Calculated properties

SevenNet-l3i5 (machine-learned potential) predicts that WMoN2 in P3m1 has a C44 of 89.57 GPa.
LDA predicts that the (110) face of ordered In0.5Al0.5N in I-42d, #122 (6.6 Å thick) has a surface energy σ of 2.1 J/m2.
MACE-MPA-0 (machine-learned potential) predicts that an arsenic substitutional on carbon (As_{C}) in wurtzite silicon carbide (biaxial ε_∥ = +1.5% on (0001), doping level 1/18) has a substitution energy of 2.9 eV.
r²SCAN predicts that the (010) face of Ni2Pd3PtSi3 in Amm2, #38 (10.6 Å thick) has a DOS within ~0.2 eV of E_F of 0.297 states/eV per atom.